Computed values

Crystal; Symmetry; System; Theory; Remark; Result
tetragonal PdRh₅; P4/mmm; (110) facet, 3.8 Å film; optPBE-vdW; doubtful: it includes the strain energy of another functional's geometry; surface energy per unit area 2.34 J m-2
orthorhombic Cd₃S₂Se; Fdd2; (010) facet, 18.8 Å film; HSE12; -; computed lowest direct band-gap energy E_dir 2.452 eV
WMoGe2Si2; P4/mmm; (110) surface, 4.6 Å film; r2SCAN+SOC; -; vacuum work function 4.44 eV
monoclinic Mo₂Ba₄S₅O₃; C2/m; -; DFT-r2SCAN; -; mean density of states in a window of roughly ±0.4 eV centred on EF 0.437 states/eV per atom
tetragonal AuZr; P4/mmm; -; DFT-r2SCAN; -; "length of lattice vector a 3.074 Å; cell parameter along the c axis 4.117 Å"
Zr7C3N4; C2/m; neutral Zr vacancy (site 1 of 4), 42-atom cell; DFT-HSE06; -; mean density of states in a window of roughly ±0.4 eV centred on EF 0.205 states/eV per atom
trigonal NiCoFeMn; P3m1; (112̄0) facet, 6.1 Å film; DFT-HSE06; -; computed band-gap energy 0.00 eV
Au₄LaBa; -; film, in (112̄0) orientation,, about 7 Å thick (on the ordered crystal's own axes); DFT-HSE06; doubtful; mean density of states in a window of roughly ±0.2 eV centred on EF 0.382 states/eV per atom
rhombohedral SnPd₄Y₂; R3̄m; -; DFT-r2SCAN; -; mean density of states in a window of roughly ±0.2 eV centred on EF 0.436 states/eV per atom
Na3LiBe4Sb4; I4mm; -; DFT-r2SCAN; -; E_form -0.26 eV per atom
tetragonal AuAgYMg; I4/mmm; -; OFR2; -; E_form -0.49 eV per atom
InGeS₃; -; neutral germanium on the sulfur site (site 3 of 3) in a sheet, 30-atom cell, from the pure elements; DFT-HSE06; doubtful: it includes the strain energy of another functional's geometry; formation enthalpy 2.25 eV
trigonal ThCs₂I₆; P3̄m1; (0001) facet, 6.8 Å film; MACE-MPA-0 (machine-learned potential); -; surface energy per unit area 0.02 J m-2
rhombohedral Cu₃K₂RbAs₂; R3̄m; germanium-for-arsenic substitution, 1 in 8; DFT-HSE06; -; "computed largest gap near EF 1.016 eV; computed HOMO-LUMO gap 0.000 eV; M_tot per cell 1 μ_B; maximum local spin moment 0.233 μ_B"
trigonal Mg₂SrP₂O₈; P3̄; (101̄1) facet, 7.8 Å film; r2SCAN+rVV10; -; conduction band minimum below the vacuum level 1.72 eV
orthorhombic Ti₂N₂S; Cmc2₁; -; DFT-PBEsol; -; "direction-averaged optical dielectric constant 8.050; orientationally averaged refractive index in the long-wavelength limit 2.837"
orthorhombic La₂Sb; Pnma; -; DFT-HSE06; -; mean density of states in a window of roughly ±0.4 eV centred on EF 0.851 states/eV per atom
Ba4CaZn; P4/mmm; -; PET-OMat-S (machine-learned potential); -; E_form -0.05 eV per atom
tetragonal YC₂; -; fluorine-for-carbon substitution, 1 in 16; WC; doubtful: it includes the strain energy of another functional's geometry; substitution energy -2.00 eV
orthorhombic AgPtNi₅Ir; I2₁2₁2₁; -; DFT-r2SCAN; doubtful; E_form 0.09 eV per atom
PdAl2; Fm-3m; Ag substituting for Pd, 1 in 8; TM; doubtful: it includes the strain energy of another functional's geometry; substitution energy 1.66 eV
ScAlN2; Pm; Ge substituting for Al (site 3 of 4), 1 in 8; PET-MAD-S 1.6 (machine-learned potential); -; substitution energy 2.43 eV
CsLiHgF6; P312; -; DFT-PBEsol; -; V/N 18.6 Å³/atom
orthorhombic Co₄IrFe; Pmmm; (110) facet, 6.2 Å film; DFT-HSE06; not the ground state; "mean density of states in a window of roughly ±0.2 eV centred on EF 0.294 states/eV per atom; near-EF spin polarization -27.96 %; maximum local spin moment 3.219 μ_B"